{"formula": "monoclinic CdMgTe2", "sg": "Cm", "case": "hole self-trapping", "xc": "r2SCAN+rVV10", "remark": "no self-trapped carrier was found", "trapping energy [eV]": 0.00}
{"formula": "orthorhombic Ca2GeO4 (dicalcium germanate)", "sg": "Pnma", "case": "hole self-trapping", "xc": "r²SCAN", "trapping energy [eV]": 0.78, "level above valence band [eV]": 2.05, "distortion energy [eV]": 1.27, "hopping barrier [eV]": 0.35}
{"formula": "Ba6Sc2Al4O15", "sg": "P2/c", "case": "self-trapped hole", "xc": "r²SCAN", "trapping energy [eV]": 0.86, "level above valence band [eV]": 2.38, "distortion energy [eV]": 1.52}
{"formula": "tetragonal Al2SbAs", "sg": "I-42d", "case": "hole self-trapping", "xc": "r2SCAN+rVV10", "remark": "no self-trapped carrier was found", "trapping energy [eV]": 0.00}
{"formula": "tetragonal Zr2Ba3O7", "sg": "I4/mmm", "case": "hole self-trapping", "xc": "r²SCAN", "trapping energy [eV]": 0.53, "level above valence band [eV]": 1.59, "distortion energy [eV]": 1.06, "hopping barrier [eV]": 0.10}
{"formula": "orthorhombic ZnSr2S3", "sg": "Pnma", "case": "hole self-trapping", "xc": "r²SCAN", "trapping energy [eV]": 0.05, "level above valence band [eV]": 0.55, "distortion energy [eV]": 0.50}
{"formula": "struvite (NH4MgPO4·6H2O)", "case": "hole self-trapping", "xc": "r2SCAN+rVV10", "trapping energy [eV]": 1.24, "level above valence band [eV]": 3.62, "distortion energy [eV]": 2.38}
{"formula": "orthorhombic AlTlSiO4", "sg": "Pnma", "case": "self-localized electron", "xc": "r²SCAN", "trapping energy [eV]": 0.11, "level below conduction band [eV]": 1.08, "distortion energy [eV]": 0.97, "hopping barrier [eV]": 0.03}
{"formula": "tetragonal In2CuPS2", "sg": "I-4m2", "case": "hole self-trapping", "xc": "r²SCAN", "remark": "no self-trapped carrier was found", "trapping energy [eV]": 0.00}
{"formula": "triclinic AgBi3O10P2", "sg": "P1", "case": "self-localized electron", "xc": "r²SCAN", "trapping energy [eV]": 0.75, "level below conduction band [eV]": 2.04, "distortion energy [eV]": 1.29, "hopping barrier [eV]": 0.42}
{"formula": "trigonal La2O2Se (lanthanum oxyselenide)", "sg": "P-3m1", "case": "hole self-trapping", "xc": "r²SCAN", "trapping energy [eV]": 0.03, "level above valence band [eV]": 0.63, "distortion energy [eV]": 0.60}
{"formula": "monoclinic Ga2Si2O7", "sg": "P21/c", "case": "self-localized electron", "xc": "r²SCAN", "remark": "no self-trapped carrier was found", "trapping energy [eV]": 0.00}
{"formula": "orthorhombic LaYO3", "sg": "Pnma", "case": "self-trapped hole", "xc": "r²SCAN", "trapping energy [eV]": 0.43, "level above valence band [eV]": 1.52, "distortion energy [eV]": 1.02, "hopping barrier [eV]": 0.13}
{"formula": "tetragonal BeGeN2", "sg": "I-42d", "case": "self-localized electron", "xc": "r²SCAN", "remark": "no self-trapped carrier was found", "trapping energy [eV]": 0.00}
{"formula": "triclinic C11H16Cl3N5Pd", "sg": "P-1", "case": "hole self-trapping", "xc": "r2SCAN+rVV10", "trapping energy [eV]": 0.18, "level above valence band [eV]": 0.47, "distortion energy [eV]": 0.29, "hopping barrier [eV]": 0.06}
{"formula": "KNd(SO4)2·H2O", "sg": "P21/c", "case": "self-trapped hole", "xc": "r²SCAN", "trapping energy [eV]": 1.20, "level above valence band [eV]": 3.02, "distortion energy [eV]": 1.82}